First-principles data

Task: estimate the r2SCAN+rVV10 result for the reaction [CH2O]* + Hf(NMe2)4 → NMe2* + [CH2O]Hf(NMe2)3* (Hf(NMe2)4 = tetrakis(dimethylamido)hafnium) at a full inhibitor layer of trimethoxy(propyl)silane (bound by Si(nPr)(OMe)3 → SiC5H13O2* + CH2O* + ½ H2; 2.0 per nm²) on bare W(110) (1.48 nm² cell) (remark: not checked against measurements; an unconfirmed saddle).
Answer: transition-state energy (relative to the separated reactants) 1.34 eV and activation barrier (from the adsorbed state) 2.23 eV

Task: estimate the HSE06 ΔSCF on r2SCAN geometries result for a metal with a share of the trapped electrons at an O vacancy holding one H (charge -1; with two electrons trapped on metals) in a-InGaZnO<sub>4</sub> at a low density of 4.75 g/cm³ (remark: not checked against measurements; a learned potential made the glass; some sites may ionize in a larger cell; some sites aren't minima in HSE06; most sites are probably less stable than at charge +1).
Answer: scatter (1σ) of the core-level Ga 2p binding-energy shift (over 5 sites where that is Ga) 0.45 eV

Task: estimate the DFT-PBEsol result for CoIn3 (P42/mnm) (r2SCAN structure).
Answer: mean Fermi velocity 4.02 ×10⁵ m/s

Task: estimate the B2GP-PLYP-D3(BJ)//ωB97X-D3(BJ) result for the gas-phase dissociative ionization e⁻ + Te(OH)(OMe) → Te(OMe)⁺ + OH + 2 e⁻ (remark: not checked against measurements).
Answer: thermochemical threshold energy at 0 K 11.05 eV

Q: What does CCSD(T)//ωB97X-D3(BJ) give for the gas-phase ion-pair formation e⁻ + CHF2CF2CH2F → CHF2CF2CHF⁺ + H⁻ + e⁻ (parent molecule: 1,1,2,2,3-pentafluoropropane) (remark: not checked against measurements)?
A: The thermochemical threshold energy at 0 K is 12.85 eV.

Task: estimate the ωB97M-V/SMD//B3LYP-D4 result for the first transition state in the aqueous cleavage of the Ti-N bond of Ti(OH)3-NH2 (a cluster model of the oxidised surface of a nitride of Ti) by HO2⁻ (keeping its O-O bond) (3 further explicit waters, etchant at 1 mol/L, a path on which the metal first binds the new group; at this point: Ti-O forms).
Answer: Ti-N Wiberg bond order (bond to the leaving group) 0.35, intrinsic atomic orbital charge on the central Ti 1.36 e, intrinsic atomic orbital charge on the leaving N -0.80 e and Ti-O Wiberg bond order (forming bond) 0.03

Q: What does rev-vdW-DF2 give for *CH<sub>2</sub>NCH → *CHNCH + *H on the Al/Ir-terminated IrAl(110) facet (remark: this method missed its lab check)?
A: The activation barrier from the adsorbed reactant is 0.54 eV.

Task: estimate the DFT-PBEsol result for hexagonal SnRhZr (P-62m) (structure optimized with r2SCAN).
Answer: product ρλ of resistivity and mean free path (constant mean free path, along a) 219 ×10⁻¹⁶ Ω m², product ρλ of resistivity and mean free path (constant mean free path, along c) 13.1 ×10⁻¹⁶ Ω m² and product ρλ of resistivity and mean free path (constant mean free path, from the conductivity's mean over directions) 35.1 ×10⁻¹⁶ Ω m²